We ran DFT-PBEsol on Ca2AgAuAs2 (Pmmn) and found that its energy relative to the ordered P-6m2 structure is 1.734 meV per atom.